crystal  space group  case  functional  calculated band gap [eV]  experiment
TiSi$_2$C$_3$  No. 156  +0.5% biaxial strain parallel to (10$\bar{1}$0)  PBEsol+DMFT  1.2  -
Ra$_2$YSbO$_6$  No. 225  -  DFT (r2SCAN)  4.4  -
GaAl2As2Sb  Imm2  +3.6% biaxial strain in the (010) plane  hybrid DFT (HSE06)  1.3  -
Cs$_2$Ca$_2$SbBi  No. 99  -  hybrid DFT (HSE06)  1.9  -
LaInSe$_2$  No. 160  -  hybrid DFT (HSE06)  1.7  -
CoPd$_8$  No. 139  -  DFT (r2SCAN)  0.0  -
Cs$_2$HgBr$_3$Cl  No. 8  -  RS-DDH  4.4  -
MoCu$_2$Al  No. 99  -  hybrid DFT (HSE06)  0.0  -
AgGaSiSe$_4$  No. 82  -  DFT-PBEsol  1.5  AgGaSiSe4 (orthorhombic): band gap = 2.63 eV
NaSbS  No. 11  -  HSE12s  0.2  -
Y3Sc2GaN6  P4/mmm  -  hybrid DFT (HSE06)  1.2  -
TaNi5  F-43m  +2.4% uniaxial strain along [111]  HSEsol  0.0  -
CdHg3Te4  I-42m  at 3 GPa  hybrid DFT (HSE06)  0.5  -
KCoSe$_2$  No. 160  -  ωB97X  5.6  -
InAl$_3$P$_2$As$_2$  No. 115  uniaxial strain ε = +1% along [110]  DD-RSH-CAM  2.0  -
Sr$_6$Bi$_3$IBr$_2$  No. 12  +4.5% biaxial strain parallel to (001)  DFT (r2SCAN)  1.2  -
BiSb$_3$P$_4$Se$_4$  No. 1  lattice parameters set to BiSb$_3$P$_4$S$_4$ values  HSE06+D3(BJ)  1.0  -
TiRhPtIn  No. 119  lattice parameters set to ScRhPtIn values  HSE12s  0.0  -
Cd4SnS5  I4/mmm  -  HSEsol  0.0  -
NbVFe  No. 74  +2.4% biaxial strain parallel to (010)  DFT-PBEsol  0.0  -
GaAsSSe$_3$  No. 1  lattice parameters set to GaPSSe$_3$ values  DSH  2.1  -
MgPbF6  R-3  on the lattice of CdPbF6  r²SCAN+SOC  3.7  -
Cd4HgS5  R3m  -  revM06  2.9  -
Co$_4$HfNbSi$_4$  No. 65  +2.4% strain along the [100] axis, no transverse cell relaxation  v2-sregTM  0.0  -